First-principles data

Compound, Space group, Method, Density of states within about 0.4 eV of the Fermi energy [states/eV per atom]
hexagonal NiRu2Mo3, "P-6m2, no. 187", HISS, 0.592